We ran PBE0-D3(BJ)//ωB97X-D3(BJ) on the gas-phase dissociation Mg(NHMe)(NEtMe) → Mg(NEtMe) + NHMe (remark: not checked against measurements) and found that its BDE at 0 K is 2.97 eV.
We ran CCSD(T)//ωB97X-D3(BJ) on the gas-phase dissociation AsMe2(SiMe3) → AsMe2 + SiMe3 (remark: not checked against measurements) and found that its BDE at 0 K is 2.85 eV.